r2SCAN ΔSCF on r2SCAN+rVV10 geometries run on hydroxyl-covered monoclinic ZrO2(-111) with a bridging OH density of 4.5 × 10¹⁴ cm⁻², surface Zr atom (bonded to 6 O, and to I of the adsorbate; 1.8 Å below the adsorbate-free surface's top heavy atom; one of 2 alike) beside reacted SiH2I2 (split into SiH2 (on O and Zr), I (on Zr) and I (with no bond to the surface)), adsorbed at a surface density of 0.75 × 10¹⁴ per cm² (remark: its lab check passed, but had no case like this; other products may be lower; less sure for a transition metal in a compound) finished: Zr 3d5/2 BE shift from the substrate signal = 0.17 eV, Zr 3d5/2 BE shift from the substrate line (initial-state part only) = 0.23 eV, final-state component of the Zr 3d5/2 CLS (referenced to the substrate line) = -0.06 eV
RPBE ΔSCF on r2SCAN+rVV10 geometries run on Ir(111), with a quarter layer of O in fcc hollows (2×2), Zr atom (bonded to 4 N, and to O and Ir of the surface) of intact adsorbed Zr(NMe2)4, coverage 0.98 per nm² (remark: not checked against measurements; less sure for a transition metal in a compound) finished: core-level Zr 3d5/2 binding-energy shift (relative to Zr bonded to 4 N in gaseous Zr(NMe2)4, after adding the adsorbate-free surface's work function) = 0.48 eV
PBEsol ΔSCF on r2SCAN+rVV10 geometries run on Si(100)-(2×1), with one OH and one H on each dimer, and every OH on the same side of the row, Zr atom (bonded to 4 Cl, and to 2 O of the surface) of intact adsorbed ZrCl4, coverage 0.85 per nm² (remark: not checked against measurements; less sure, as electrons probably drifted into a level that the hole pulls down; less sure for a transition metal in a compound) finished: ΔBE(Zr 3d5/2) vs. gas-phase ZrCl4 (reference Zr bonded to 4 Cl) = -2.71 eV
PBEsol ΔSCF on r2SCAN+rVV10 geometries run on surface of dried amorphous SiO2, with exposed Si atoms under strain and 1.4 free OH per square nanometre, Zr atom (in C9H17N2Zr; bonded to 2 N and 5 C, and to O of the surface) of reacted ZrCp(NMe2)3 (split into C9H17N2Zr (on O) and C2H6N (on Si)), adsorbed at a surface density of 0.69 × 10¹⁴ per cm² (remark: not checked against measurements; one small patch, and a learned potential made the glass; the surface is metastable, as it has a lower form; other products may be lower; less sure for a transition metal in a compound) finished: core-level Zr 3d5/2 binding-energy shift (relative to Zr bonded to 3 N and 5 C in gaseous ZrCp(NMe2)3) = 0.57 eV
PBEsol ΔSCF on r2SCAN+rVV10 geometries run on hydroxyl-covered (0001) face of alpha-Al2O3 bearing 15.3 bridged OH groups per square nanometre, Zr atom (bonded to 4 Br, and to 3 O of the surface) of intact adsorbed ZrBr4, adsorbed at a surface density of 0.73 × 10¹⁴ per cm² (remark: not checked against measurements; less sure for a transition metal in a compound) finished: ΔBE(Zr 3d5/2) vs. gas-phase ZrBr4 (reference Zr bonded to 4 Br) = -2.48 eV
PBEsol ΔSCF on r2SCAN+rVV10 geometries run on amorphous InGaZnO4 with a surface OH density of 6.9 nm⁻², Zr atom (in C6H17N2OZr; bonded to 2 N and O, and to 2 O of the surface) of the adsorbed product of the step O-Zr(NEtMe)3* + H2O → O-Zr(NEtMe)2(OH)* + HNEtMe (earlier: Zr(NEtMe)4 binds at O-H and loses NEtMe as HNEtMe), adsorbed at a surface density of 0.86 × 10¹⁴ per cm² (remark: not checked against measurements; one small patch, and a learned potential made the glass; the surface is metastable, as it has a lower form; the product may have lower forms; less sure for a transition metal in a compound) finished: core-level Zr 3d5/2 binding-energy shift (relative to Zr bonded to 4 N in gaseous Zr(NEtMe)4) = 0.56 eV
RPBE ΔSCF on r2SCAN+rVV10 geometries run on bare RuAl(110), Zr atom (bonded to 4 N, and to Al of the surface) of intact adsorbed Zr(NMe2)4, coverage 1.00 per nm² (remark: not checked against measurements; less sure for a transition metal in a compound) finished: core-level Zr 3d5/2 binding-energy shift (relative to Zr bonded to 4 N in gaseous Zr(NMe2)4, after adding the adsorbate-free surface's work function) = -0.54 eV
HSE06 ΔSCF on r2SCAN+rVV10 geometries run on gaseous zirconium tetraiodide (ZrI4), Zr atom (bonded to 4 I), free molecule (remark: its lab check passed, but lacked some of these elements; less sure for a transition metal in a compound) finished: ΔBE(Zr 3d5/2) vs. gas-phase ZrCl4 (reference Zr bonded to 4 Cl) = -1.27 eV
r2SCAN ΔSCF on r2SCAN+rVV10 geometries run on Mo(110) with one threefold-site O atom per two top-layer Mo atoms (2×1 periodicity), Zr atom (in C9H17N2Zr; bonded to 2 N and 5 C, and to 2 O of the surface) of reacted ZrCp(NMe2)3 (split into C9H17N2Zr (on Mo and O) and C2H6N (on Mo)), adsorbed at a surface density of 0.89 × 10¹⁴ per cm² (remark: not checked against measurements; other products may be lower; less sure for a transition metal in a compound) finished: core-level Zr 3d5/2 binding-energy shift (relative to Zr bonded to 3 N and 5 C in gaseous ZrCp(NMe2)3, after adding the adsorbate-free surface's work function) = 0.56 eV, initial-state part of the Zr 3d5/2 shift (relative to Zr bonded to 3 N and 5 C in gaseous ZrCp(NMe2)3, after adding the adsorbate-free surface's work function) = 2.70 eV, final-state (screening) part of the Zr 3d5/2 shift (relative to Zr bonded to 3 N and 5 C in gaseous ZrCp(NMe2)3, after adding the adsorbate-free surface's work function) = -2.14 eV
HSE06 ΔSCF on r2SCAN+rVV10 geometries run on monoclinic HfO2(-111) hydroxylated to 2.3 bridged and 2.3 terminal OH groups/nm², Zr atom (in C6H18N3Zr; bonded to 3 N, and to 2 O of the surface) of reacted Zr(NMe2)4 (split into C6H18N3Zr (on Hf and O) and C2H7N (with H from the slab, with no bond to the surface)), adsorbed at a surface density of 0.76 × 10¹⁴ per cm² (remark: not checked against measurements; other products may be lower; less sure for a transition metal in a compound) finished: core-level Zr 3d5/2 binding-energy shift (relative to Zr bonded to 4 N in gaseous Zr(NMe2)4) = 0.56 eV